First-principles data

Task: estimate the PBEsol result for alpha-bismuth (remark: doubtful: the average over energy may be far from the value at the Fermi level itself, and can even change the other way).
Answer: density of states within about 0.2 eV of the Fermi level 0.083 states/eV per atom

In the lab, NdFeO3 (Pnma) shows an ordered moment of 4.57 μB (for Fe, 43 K).
Q: What does PBE give for neodymium orthoferrite (NdFeO3) (space group No. 221) (remark: not the ground state)?
A: The density of states within about 0.2 eV of the Fermi level is 1.607 states/eV per atom, the spin polarisation near the Fermi level is 57.83 % and the largest spin moment on one atom is 3.147 μB.

Task: estimate the PBE result for beta-Sn-type indium antimonide (biaxially strained by -0.8% in the (001) plane).
Answer: density of states within about 0.2 eV of the Fermi level 0.400 states/eV per atom and mean Fermi velocity 12.02 10⁵ m/s

Task: estimate the rev-vdW-DF2 result for Ti2TaWRu4 (space group No. 123).
Answer: density of states within about 0.2 eV of the Fermi level 1.228 states/eV per atom

Q: What does PBEsol give for a sheet of WVS2Te2 (-1.5% biaxial strain in its plane)?
A: The density of states within about 0.2 eV of the Fermi level is 0.648 states/eV per atom, the spin polarisation near the Fermi level is -27.19 %, the largest spin moment on one atom is 0.309 μB, the energy relative to the unstrained cell is 6.095 meV/atom and the mean in-plane stress, positive in tension is -1.990 N/m.

Task: estimate the GFN1-xTB (tight binding) result for Si2CGe (space group No. 8) (under biaxial strain of -3.6% in the (010) plane, other dimensions fixed).
Answer: density of states within about 0.2 eV of the Fermi level 0.049 states/eV per atom, energy relative to the unstrained cell 43.95 meV/atom and mean in-plane stress, positive in tension -12.95 GPa

Q: What does LDA give for Fe2CoNi (space group No. 47) (uniaxial strain ε = -1% along [010])?
A: The density of states within about 0.2 eV of the Fermi level is 1.594 states/eV per atom, the mean Fermi velocity is 1.988 10⁵ m/s, the spin polarisation near the Fermi level is 36.43 % and the largest spin moment on one atom is 1.721 μB.

Task: estimate the SCAN result for LaNi2Si (space group No. 166).
Answer: density of states within about 0.2 eV of the Fermi level 0.582 states/eV per atom and mean Fermi velocity 4.743 10⁵ m/s

Q: What does PBE give for Mn2NiO3 (space group No. 164) (under uniaxial strain of -2.4% in the [0001] direction, other dimensions fixed)?
A: The density of states within about 0.2 eV of the Fermi level is 1.031 states/eV per atom, the spin polarisation near the Fermi level is -30.91 % and the largest spin moment on one atom is 3.958 μB.

Task: estimate the r2SCAN result for diniobium carbide (Nb2C) (space group No. 164) (uniaxial strain ε = +1.5% along [11-20]).
Answer: density of states within about 0.2 eV of the Fermi level 0.372 states/eV per atom

Q: What does SCAN give for Co3Ge2 (space group No. 187) (uniaxial strain ε = +1.5% along [0001])?
A: The density of states within about 0.2 eV of the Fermi level is 0.903 states/eV per atom, the spin polarisation near the Fermi level is -61.45 % and the largest spin moment on one atom is 1.526 μB.

Q: What does TPSS give for Pt2Ge (space group No. 194)?
A: The density of states within about 0.2 eV of the Fermi level is 0.512 states/eV per atom.

Q: What does r2SCAN+rVV10 give for W6Mo (space group No. 69) (under uniaxial strain of +1.5% in the [010] direction, other dimensions fixed)?
A: The density of states within about 0.2 eV of the Fermi level is 0.418 states/eV per atom, the energy relative to the unstrained cell is 5.948 meV/atom and the uniaxial stress, positive in tension is 8.075 GPa.

Q: What does PBE give for CoNiSi2 (space group No. 4)?
A: The density of states within about 0.2 eV of the Fermi level is 0.405 states/eV per atom.

Task: estimate the r2SCAN result for TiNbN2 (space group P4/mmm) (+0.5% uniaxial strain along [110]).
Answer: density of states within about 0.2 eV of the Fermi level 0.442 states/eV per atom and mean Fermi velocity 8.232 10⁵ m/s

Q: What does PBE give for RhCo2 (space group No. 164)?
A: The density of states within about 0.2 eV of the Fermi level is 1.198 states/eV per atom, the mean Fermi velocity is 3.232 10⁵ m/s, the spin polarisation near the Fermi level is -52.40 % and the largest spin moment on one atom is 1.891 μB.

Task: estimate the PBE result for NiCuAl3 (space group No. 164).
Answer: density of states within about 0.2 eV of the Fermi level 0.191 states/eV per atom

Task: estimate the PBEsol result for PtPd2NiSi4 (space group No. 6) (uniaxial strain ε = +1% along [100]).
Answer: density of states within about 0.2 eV of the Fermi level 0.283 states/eV per atom, energy relative to the unstrained cell 0.890 meV/atom and uniaxial stress, positive in tension 1.821 GPa

Q: What does r2SCAN give for rocksalt silicon carbide (space group No. 225) (biaxially strained by +2% in the (001) plane)?
A: The density of states within about 0.2 eV of the Fermi level is 0.141 states/eV per atom.

Q: What does optB88-vdW give for Mn2Ge2Se2TeS (space group Pm) (remark: not the ground state; doubtful)?
A: The density of states within about 0.2 eV of the Fermi level is 0.129 states/eV per atom and the spin polarisation near the Fermi level is -44.25 %.

Q: What does PBE+rVV10L give for V3Te4 (space group No. 12) (in the unit cell of V3Se4)?
A: The density of states within about 0.2 eV of the Fermi level is 0.722 states/eV per atom.

Task: estimate the optB88-vdW result for yttrium monoxide (YO) (space group No. 216) (biaxially strained by -1% in the (110) plane).
Answer: density of states within about 0.2 eV of the Fermi level 0.749 states/eV per atom and mean Fermi velocity 3.930 10⁵ m/s

Task: estimate the PBE+D3(BJ) result for TaWS2Se2 (space group No. 187) (biaxially strained by +1.5% in the (0001) plane).
Answer: density of states within about 0.2 eV of the Fermi level 0.445 states/eV per atom, energy relative to the unstrained cell 6.489 meV/atom and mean in-plane stress, positive in tension 3.531 GPa

Q: What does vdW-DF2 give for Sr3Ni2O5 (space group No. 71) (biaxially strained by +2.4% in the (100) plane)?
A: The density of states within about 0.2 eV of the Fermi level is 0.518 states/eV per atom, the spin polarisation near the Fermi level is -62.71 % and the largest spin moment on one atom is 0.684 μB.